Calculations on Y<sub>2</sub>ScZn<sub>6</sub>Al<sub>6</sub> (space group Fmmm, orthorhombic) (+1.2% uniaxial strain parallel to [001]) with r²SCAN yield a volume of 17.9 Å³/atom.